amorphous InGaZnO₄ (a-InGaZnO₄), O atom (bonded to 1 In and 2 Ga; 2.56 Å from the defect) at an O vacancy holding one H (charge +1; as H on metal; the missing O was bonded to 3 In and 1 Ga; nearest metals In at 2.2 Å, Ga at 2.3 Å, In at 2.3 Å, In at 2.7 Å and Ga at 3.6 Å); DFT (r2SCAN) (remark: such values missed their lab check; a learned potential made the glass); C_Q(¹⁷O): 5.22 MHz; ηQ: 0.69